DFT results

r²SCAN+rVV10 gives Y5HgSe4 (I4/m) a reflectivity for light of wavelength 450 nm of 36 %, a reflectivity for light of wavelength 550 nm of 42 %, a reflectivity for light of wavelength 633 nm of 47 % and a reflectivity for light of wavelength 650 nm of 48 %.